Ga2Au2ScLa in P-3m1 | DFT (r2SCAN) | n(Au 5d) per atom summed over filled states: 9.5 | Au 5d-band center vs. E_F (occupied states): -5.22 eV | n(Ga 4s) per atom summed over filled states: 1.3 | Ga 4s-band center vs. E_F (occupied states): -6.63 eV | n(Ga 4p) per atom summed over filled states: 2.6 | Ga 4p-band center vs. E_F (occupied states): -2.54 eV
SnAgPt2 in P4/mmm | DFT (r2SCAN) | n(Pt 5d) per atom summed over filled states: 9.1 | Pt 5d-band center vs. E_F (occupied states): -3.42 eV | n(Ag 4d) per atom summed over filled states: 9.8 | Ag 4d-band center vs. E_F (occupied states): -5.15 eV | n(Sn 5s) per atom summed over filled states: 1.5 | Sn 5s-band center vs. E_F (occupied states): -8.37 eV
ThCaH4 in P4/mmm | DFT (r2SCAN) | n(Th 6d) per atom summed over filled states: 3.1 | Th 6d-band center vs. E_F (occupied states): -2.96 eV | n(Th 5f) per atom summed over filled states: 0.4 | Th 5f-band center vs. E_F (occupied states): -3.03 eV | n(H 1s) per atom summed over filled states: 1.2 | H 1s-band center vs. E_F (occupied states): -4.72 eV
Al3Ba in P63/mmc | DFT (r2SCAN) | n(Ba 5p) per atom summed over filled states: 5.9 | Ba 5p-band center vs. E_F (occupied states): -13.41 eV | n(Al 3p) per atom summed over filled states: 2.3 | Al 3p-band center vs. E_F (occupied states): -2.55 eV
AlHf4Ge in P4/mcc | DFT (r2SCAN) | n(Hf 5d) per atom summed over filled states: 3.0 | Hf 5d-band center vs. E_F (occupied states): -1.35 eV | n(Al 3p) per atom summed over filled states: 2.5 | Al 3p-band center vs. E_F (occupied states): -2.30 eV | n(Ge 4s) per atom summed over filled states: 1.3 | Ge 4s-band center vs. E_F (occupied states): -9.05 eV
C7H8ClNO in P21/c | r2SCAN+rVV10 | n(C 2p) per atom summed over filled states: 2.8 | mean energy of the filled carbon 2p states measured from the valence band edge: -5.01 eV | n(H 1s) per atom summed over filled states: 0.6 | mean energy of the filled hydrogen 1s states measured from the valence band edge: -5.54 eV | n(O 2p) per atom summed over filled states: 4.6 | mean energy of the filled oxygen 2p states measured from the valence band edge: -3.07 eV
Rh4FeTi5 in P4/mmm | DFT (r2SCAN) | n(Ti 3d) per atom summed over filled states: 2.8 | Ti 3d-band center vs. E_F (occupied states): -2.61 eV | n(Fe 3d) per atom summed over filled states: 6.9 | Fe 3d-band center vs. E_F (occupied states): -2.23 eV | n(Rh 4d) per atom summed over filled states: 8.3 | Rh 4d-band center vs. E_F (occupied states): -3.54 eV
RhSrAsF in P4/nmm | DFT (r2SCAN) | n(Rh 4d) per atom summed over filled states: 8.2 | Rh 4d-band center vs. E_F (occupied states): -3.32 eV | n(As 4s) per atom summed over filled states: 1.7 | As 4s-band center vs. E_F (occupied states): -12.14 eV | n(As 4p) per atom summed over filled states: 3.8 | As 4p-band center vs. E_F (occupied states): -4.22 eV
NH4AlBP2O8(OH) in P21/c | DFT (r2SCAN) | n(N 2p) per atom summed over filled states: 4.2 | mean energy of the filled nitrogen 2p states measured from the valence band edge: -6.96 eV | n(H 1s) per atom summed over filled states: 0.4 | mean energy of the filled hydrogen 1s states measured from the valence band edge: -7.05 eV | n(Al 3p) per atom summed over filled states: 0.8 | mean energy of the filled aluminum 3p states measured from the valence band edge: -5.21 eV
PdZr4As in P4/mcc | DFT (r2SCAN) | n(As 4p) per atom summed over filled states: 3.6 | As 4p-band center vs. E_F (occupied states): -4.21 eV
IrLaGe in Pnma | DFT (r2SCAN) | n(La 5d) per atom summed over filled states: 2.2 | La 5d-band center vs. E_F (occupied states): -2.80 eV | n(La 4f) per atom summed over filled states: 0.2 | La 4f-band center vs. E_F (occupied states): -1.97 eV | n(Ir 5d) per atom summed over filled states: 8.0 | Ir 5d-band center vs. E_F (occupied states): -2.61 eV
PdRh4La2Ge3 in P-4m2 | DFT (r2SCAN) | n(La 5d) per atom summed over filled states: 2.0 | La 5d-band center vs. E_F (occupied states): -2.71 eV | n(La 4f) per atom summed over filled states: 0.2 | La 4f-band center vs. E_F (occupied states): -1.90 eV | n(Rh 4d) per atom summed over filled states: 8.4 | Rh 4d-band center vs. E_F (occupied states): -2.64 eV
LiBC2O4F2 in Cmcm | DFT (r2SCAN) | n(B 2p) per atom summed over filled states: 0.9 | mean energy of the filled boron 2p states measured from the valence band edge: -6.58 eV | n(C 2p) per atom summed over filled states: 1.9 | mean energy of the filled carbon 2p states measured from the valence band edge: -6.23 eV | n(O 2p) per atom summed over filled states: 4.7 | mean energy of the filled oxygen 2p states measured from the valence band edge: -3.36 eV
Cu3PdLa2 in Fmmm | DFT (r2SCAN) | n(Cu 3d) per atom summed over filled states: 9.7 | Cu 3d-band center vs. E_F (occupied states): -3.09 eV
Ba2CuAg in Pmc21 | DFT (r2SCAN) | n(Ba 5p) per atom summed over filled states: 6.0 | Ba 5p-band center vs. E_F (occupied states): -14.40 eV | n(Cu 3d) per atom summed over filled states: 9.9 | Cu 3d-band center vs. E_F (occupied states): -2.67 eV | n(Ag 4d) per atom summed over filled states: 9.9 | Ag 4d-band center vs. E_F (occupied states): -5.09 eV
BiGa2O6As in C2/c | DFT (r2SCAN) | n(Bi 6s) per atom summed over filled states: 1.8 | mean energy of the filled bismuth 6s states measured from the valence band edge: -8.18 eV | n(Bi 6p) per atom summed over filled states: 1.2 | mean energy of the filled bismuth 6p states measured from the valence band edge: -3.88 eV | n(Ga 4s) per atom summed over filled states: 0.5 | mean energy of the filled gallium 4s states measured from the valence band edge: -6.22 eV